Calculated properties

Task: estimate the revTPSS result for CaMgSiCO6 (R3) (remark: doubtful: it includes the strain energy of another functional's geometry).
Answer: CaMgC2O6–CaMgSi2O6 mixing energy (R-3 endmembers as reference) 135.1 meV/atom